[r²SCAN] InScTe2 [R-3m, no. 166]: elastic Debye temperature = 212.4 K
[SevenNet-0+D3(BJ) (machine-learned potential)] NbTaY2O8 [P2, no. 3]: formation energy = -3.26 eV/atom
[HSE] Zn4Cu2Ag [I4/mmm, no. 139]: calculated band gap = 0.00 eV
[PET-MAD-S 1.6+D3(BJ) (machine-learned potential)] Bi2Te2O7 [C2/m, no. 12], +1% strain applied along the [100] axis: volume = 16.2 Å³/atom
[GGA-PBEsol] Ca3La3As2PS3 [Cm] (remark: doubtful): static dielectric constant = 23.0
[r2SCAN0+SOC] AuGaIn2O6 [P-1, no. 2], lattice parameters set to ScIn2AuO6 values: calculated band gap = 3.83 eV
[HSE] KTl3Br4 [Pm-3m] (remark: doubtful: it includes the strain energy of another functional's geometry): energy of mixing from KBr and TlBr in the Fm-3m structure = -3.248 meV/atom
[r²SCAN] VAlO4 [Cmcm, no. 63] (remark: doubtful): mean electron effective mass = 2.39 m_e
[HSE] ZrTaSi [Fmmm, no. 69]: volume = 17.3 Å³/atom
[r²SCAN] Zn2STe [P-4m2], -0.8% uniaxial strain along [001]: calculated smallest direct gap = 1.441 eV
[GFN1-xTB (tight binding)] GaAl3P2As2 [Pmm2]: volume = 21.8 Å³/atom
[PET-OMAD-S+D3(BJ) (machine-learned potential)] HgNa2O2 [I4/mmm, no. 139]: mean lattice thermal conductivity at 300 K = 7.254 W/(m K), lattice thermal conductivity across the c axis at 300 K = 6.793 W/(m K), lattice thermal conductivity along the c axis at 300 K = 8.177 W/(m K), mean lattice thermal conductivity at 300 K with a single isotope of each element = 7.306 W/(m K)
[HSEsol] BaSr3Ni4Si4 [I4mm], +2.25% biaxial strain in the (100) plane: calculated band gap = 0.00 eV
[rVV10] Si3GeS6Se2 [P1, no. 1] (remark: doubtful: it relaxed to a cell whose proportions differ from the given one's by over 8%): volume = 25.8 Å³/atom
[r²SCAN] La2InGe [Fm-3m]: volume = 28.8 Å³/atom
[r²SCAN] AuZrGe2 [P4/nmm, no. 129], lattice parameters set to ZrCuGe2 values: mean distance to the nearest neighbour = 2.702 Å, mean distance from the Au site to its 8 nearest neighbours = 2.695 Å
[HSE] Ba6MgZnO8 [R32]: lattice constant a = 7.933 Å, lattice constant c = 16.46 Å, density = 5.784 g/cm³, mean distance to the nearest neighbour = 2.315 Å
[HSE] ordered Sc0.5Al0.5N [R-3m, no. 166], -0.8% strain applied along the [11-20] axis: calculated smallest direct gap = 3.849 eV
[r²SCAN] MgSe2 [Pnnm, no. 58], lattice parameters set to MgTe2 values: lowest optical phonon at the zone centre (negative if imaginary) = -25.36 cm⁻¹
[HSE06+D3(BJ)] ordered PtSe1.2Te0.8 [P3m1, no. 156], +2.25% strain applied along the [11-20] axis: density of states within about 0.4 eV of the Fermi level = 0.240 states/eV per atom, energy relative to the unstrained cell = 4.551 meV/atom, uniaxial stress, positive in tension = 3.268 GPa
[HSE] Cd2In2O5 [R3m]: formation energy = -1.31 eV/atom
[r²SCAN] TaIrCuAl [F-43m]: formation energy = -0.56 eV/atom
[Stillinger-Weber (force field)] Cd3HgS3Te [R3m, no. 160]: bulk modulus = 56 GPa
[MACE-MPA-0 (machine-learned potential)] RuCoGaGe [F-43m]: lowest optical phonon at the zone centre (negative if imaginary) = 176.1 cm⁻¹
[B3PW91] TlMgRbF4 [I4mm, no. 107], lattice parameters set to KMgTlF4 values: calculated band gap = 5.69 eV
[BEEF-vdW] CdAlPSe [R3m]: volume = 24.8 Å³/atom
[GGA-PBEsol] GaPO4 [I-4, no. 82], +1.5% strain applied along the [110] axis: energy relative to the unstrained cell = 0.248 meV/atom, uniaxial stress, positive in tension = 0.508 GPa
[LDA (VWN)] Cr5Ti [C2/m, no. 12]: calculated band gap = 0.00 eV
[PET-OMat-S (machine-learned potential)] Cu3Pd2NiP6 [R-3, no. 148]: bulk modulus = 121 GPa
[evGW0@r2SCAN] W2InCsO8 [P-3m1, no. 164]: calculated band gap = 7.08 eV
[HSE] Na3TeF [Pm-3m, no. 221], ε_biax = -1.6% in the (001) plane: calculated smallest direct gap = 3.481 eV, energy relative to the unstrained cell = 2.365 meV/atom, mean in-plane stress, positive in tension = -1.188 GPa
[HSE] ZnCd6Te7 [R3m, no. 160]: formation energy = -0.59 eV/atom